Calculated properties

r2SCAN meta-GGA gives a Zn atom (bonded to 4 O; 3.39 Å from the defect) at interstitial H (charge -1; as H on metal; nearest metals Ga at 1.6 Å, Ga at 2.2 Å, Ga at 3.0 Å, Zn at 3.1 Å and Zn at 3.3 Å) in amorphous GaZnO_x (Ga/Zn = 1/1) (remark: such values missed their lab check; a learned potential made the glass; usually not the lowest form at this charge) a quadrupole coupling C_Q of ⁶⁷Zn of -22.1 MHz and a field-gradient asymmetry η of 0.43. r2SCAN meta-GGA predicts that an In atom (neighbours O at 2.05, 2.13, 2.20, 2.21 and 2.37 Å; H at 2.20 Å; nearest metal In at 3.09 Å; 2.2 Å from the defect) at interstitial H (charge 0; as H on metal; nearest metals Zn at 1.7 Å, In at 2.2 Å, Zn at 2.6 Å, Ga at 3.0 Å and Ga at 3.2 Å) in amorphous mixed oxide of indium, gallium and zinc in the atomic proportions 5:1:3 (remark: a learned potential made the glass; the structure isn't a minimum in HSE06; this form is never the stable one in HSE06) has a net s spin on the atom (in its PAW sphere) of -0.004 electrons, a net p spin on the atom (in its PAW sphere) of 0.002 electrons and a net d spin on the atom (in its PAW sphere) of 0.007 electrons. DD-r2SCAN predicts that a P–H defect pair (P_Si–H_i) in beta-Si3N4 (space group #176) (charge-state-specific ground-state geometry) (remark: the pair may not be bound; not checked against measurements) has a lowest principal value of the elastic dipole (positive if it expands the crystal) (charge +2, Fermi level at the valence band top) of -4.2 eV, a middle principal value of the elastic dipole (positive if it expands the crystal) (charge +2, Fermi level at the valence band top) of -0.6 eV and a highest principal value of the elastic dipole (positive if it expands the crystal) (charge +2, Fermi level at the valence band top) of 1.2 eV. r2SCAN ΔSCF on r2SCAN+rVV10 geometries predicts that a surface Mo atom (bonded to 10 Mo, and to N and Sn of the adsorbate; 0.2 Å above the adsorbate-free surface's top heavy atom; one of 2 alike) beside intact adsorbed Sn(NMe2)4 on clean Mo(110) (surface coverage 0.89 nm⁻²) (remark: its lab check passed, but had no case like this; at best metastable, as a reacted form is lower) has a core-level Mo 3d5/2 binding energy (from the Fermi level, calibrated to one measured line) of 227.86 eV, a core-level Mo 3d5/2 binding-energy shift (relative to the substrate's own line) of -0.04 eV, an initial-state part of the Mo 3d5/2 shift (relative to the substrate's own line) of 0.11 eV and a final-state (screening) part of the Mo 3d5/2 shift (relative to the substrate's own line) of -0.15 eV. PBE0-D3(BJ)//ωB97X-D3(BJ) predicts that the gas-phase dissociative ionization e⁻ + Mo(MeCp)(CO) → Mo(CO) + MeCp⁺ + 2 e⁻ (remark: not checked against measurements; a ground state's spin is unsure) has a thermochemical threshold energy at 0 K of 11.84 eV. RPBE//rev-vdW-DF2 gives the reaction CCO* → CO* + C* on Ir(111) precovered with 3.9 CO per nm² (slab area 1.03 × 10⁻¹⁴ cm² per cell) an activation barrier from the adsorbed reactant of 0.71 eV, a reverse activation barrier from the separately adsorbed products of 1.14 eV and an energy of the transition state less that on the clean surface, both relative to the gas of 0.50 eV. r2SCAN meta-GGA predicts that interstitial O (O_i) diffusion in TiAl3 (space group #139) (highest-energy TS for 3D migration, O neighbors: 2 Al) has a shortest O-Al distance of 1.73 Å, a distance of O from the nearest ideal Al site of 1.35 Å and a length of O's hop of 1.76 Å. PBEsol ΔSCF on r2SCAN+rVV10 geometries predicts that a Si atom (bonded to F and 3 C) of intact adsorbed SiMe3F on bare Si(100) slab with p(2×2) dimer buckling (surface coverage 0.85 nm⁻²) (remark: its lab check passed, but had no case like this; at best metastable, as a reacted form is lower; less sure, as electrons probably drifted into a level that the hole pulls down) has a core-level Si 2p3/2 binding energy (from the vacuum level of the adsorbate-free surface, calibrated to one measured line) of 107.17 eV and a core-level Si 2p3/2 binding-energy shift (relative to the substrate's own line) of 2.83 eV.